Calculated properties

B1 cadmium oxide, (001) slab, 4.7 Å slab by optB86b-vdW -> density of electronic states g(E) within roughly 0.2 eV on either side of the Fermi level 0.123 states/eV per atom
europium digermanide (P6/mmm), (11-20) slab, 4.4 Å slab by PBE (remark: doubtful) -> density of electronic states g(E) within roughly 0.2 eV on either side of the Fermi level 1.196 states/eV per atom, spin polarisation of the electronic states near the Fermi level 54.50 %
In (Im-3m), (111) surface, 20.4 Å film by LDA (remark: doubtful) -> density of electronic states g(E) within roughly 0.2 eV on either side of the Fermi level 0.448 states/eV per atom
Zr2Si (I4/mcm) by PBEsol -> density of electronic states g(E) within roughly 0.2 eV on either side of the Fermi level 0.504 states/eV per atom
AgAl2Co (P4/mmm) by PBEsol -> density of electronic states g(E) within roughly 0.2 eV on either side of the Fermi level 0.331 states/eV per atom, mean Fermi velocity ⟨v_F⟩ 5.896 10⁵ m/s, spin polarisation of the electronic states near the Fermi level 3.46 %, maximum local spin moment 0.546 μB
C49 HfSi2 (Cmcm), (001) surface, 9.1 Å film by rev-vdW-DF2 (remark: doubtful) -> density of electronic states g(E) within roughly 0.2 eV on either side of the Fermi level 0.297 states/eV per atom
MoSi6W2 (C2/m), (100) slab, 5.9 Å slab by LDA -> density of electronic states g(E) within roughly 0.2 eV on either side of the Fermi level 0.468 states/eV per atom
TaNbC2 (P4/mmm), (110) surface, 8.9 Å film by LDA (remark: doubtful) -> density of electronic states g(E) within roughly 0.2 eV on either side of the Fermi level 0.426 states/eV per atom
iron diantimonide (Pnnm), (010) slab, 16.3 Å slab by WC -> density of electronic states g(E) within roughly 0.2 eV on either side of the Fermi level 0.870 states/eV per atom, spin polarisation of the electronic states near the Fermi level -35.49 %, maximum local spin moment 2.000 μB
HfNi2Sb (P6_3/mmc) by RPBE -> density of electronic states g(E) within roughly 0.2 eV on either side of the Fermi level 0.681 states/eV per atom
PtPdSi4 (R-3m), (11-20) surface, 8.7 Å film by PBEsol -> density of electronic states g(E) within roughly 0.2 eV on either side of the Fermi level 0.427 states/eV per atom
Ni5Pd2 (C2/m), (100) slab, 4.2 Å slab by revPBE -> density of electronic states g(E) within roughly 0.2 eV on either side of the Fermi level 1.628 states/eV per atom, spin polarisation of the electronic states near the Fermi level -76.14 %, maximum local spin moment 0.829 μB
3R-niobium diselenide, sheet, 3 layers thick by PBE+D3(BJ) (remark: doubtful: the k-mesh, or the interpolation on it, may be too coarse) -> density of electronic states g(E) within roughly 0.2 eV on either side of the Fermi level 0.866 states/eV per atom
Ag2Li3 (P4/mmm), (110) slab, 8.9 Å slab by PBE+D4 (remark: doubtful) -> density of electronic states g(E) within roughly 0.2 eV on either side of the Fermi level 0.319 states/eV per atom
Ag3In (P-6m2) by LDA (VWN) (remark: doubtful) -> density of electronic states g(E) within roughly 0.2 eV on either side of the Fermi level 0.309 states/eV per atom, mean Fermi velocity ⟨v_F⟩ 9.578 10⁵ m/s
HfSe6TiZr (P312) by PBE+D3(BJ) (remark: doubtful) -> density of electronic states g(E) within roughly 0.2 eV on either side of the Fermi level 0.155 states/eV per atom